bare Cu(111), reaction Ru(EtCp)2 → Ru(EtCp)* + EtCp* (Ru(EtCp)2 = bis(ethylcyclopentadienyl)ruthenium) at a full inhibitor layer of 1,2-ethanedithiol (bound by ethanedithiol → C2H5S2* + ½ H2; 6.1 per nm²), less one molecule per cell,, 1.48 nm² cell, gas at 10 Pa by transition-state theory on optB88-vdW//r²SCAN+rVV10 (remark: not checked against measurements; a surface atom is drawn up, over an unknown barrier; from a constrained structure, not a true saddle; the reference layer relaxed to a lower form; with estimated vibrations) => log10 of the rate constant of the reaction from the adsorbed state in s⁻¹ (250 °C) -17.1
a-HfO2 slab with 6.7 surface OH per nm², reaction O-H* + MoCp2H2 → O-MoH2(C5H5)* + CpH (MoCp2H2 = bis(cyclopentadienyl)dihydridomolybdenum), 1.19 nm² cell by ωB97M-V//r²SCAN+rVV10 (remark: r2SCAN+rVV10 missed its lab check on barriers; one patch of a glass that a learned potential made) => activation barrier (from the adsorbed state) 2.47 eV, transition-state energy (relative to the separated reactants) 0.94 eV
TiN (100), bare, reaction MoCl5 → MoCl4* + Cl* at a full inhibitor layer of phenylphosphonic acid (bound by PhPO3H2 → PC6H6O3* + ½ H2; 4.5 per nm²), less one molecule per cell,, 1.78 nm² cell, gas at 10 Pa by transition-state theory on optB88-vdW//r²SCAN+rVV10 (remark: not checked against measurements; a product has no bond to the surface, and might desorb; each molecule is taken to wait as the bound ion; from a constrained structure, not a true saddle; the top may be a constrained point on the way into the layer; with estimated vibrations) => log10 of the reverse rate constant in s⁻¹ (400 °C) 6.3
clean ruthenium (0001) surface, reaction C4H7O2* + H2O → nPrCOOH + OH* at a full inhibitor layer of butanoic acid (bound by nPrCOOH → C4H7O2* + ½ H2; 6.3 per nm²), 1.57 nm² cell, gas at 10 Pa by transition-state theory on optB88-vdW//r²SCAN+rVV10 (remark: r2SCAN+rVV10 missed its lab check on layers' densities and losses; the saddle may be that of another motion) => log10 of the reverse rate constant in s⁻¹ (250 °C) 12.5, log10 of the reaction probability per collision (250 °C) -11.6
clean tungsten (110) surface, reaction [C4H9S]* + Hf(MeCp)2Me(OMe) → Me* + [C4H9S]Hf(MeCp)2(OMe) (Hf(MeCp)2Me(OMe) = methoxo(methyl)bis(methylcyclopentadienyl)hafnium) at a full inhibitor layer of butanethiol (bound by BuSH → C4H9S* + ½ H2; 6.1 per nm²), 1.48 nm² cell, gas at 10 Pa by transition-state theory on rev-vdW-DF2//r²SCAN+rVV10 (remark: not checked against measurements; an inhibitor lifts off the surface, over an unknown barrier; from a constrained structure, not a true saddle; the final products' energy is unknown; with estimated vibrations) => log10 of the net rate per site in s⁻¹, ignoring competing reactions (150 °C) -105.4, log10 of the net rate per site in s⁻¹, ignoring competing reactions (250 °C) -86.3, log10 of the net rate per site in s⁻¹, ignoring competing reactions (350 °C) -73.2
α-cristobalite SiO2(101) with a surface Si-H density of 4.9 nm⁻², (cyclopentadienyl)tris(dimethylamido)hafnium adsorbed, 1.63 nm² cell by HSE06-D3(BJ)//r²SCAN+rVV10 (remark: not checked against measurements) => molecular adsorption energy (negative if bound) -0.77 eV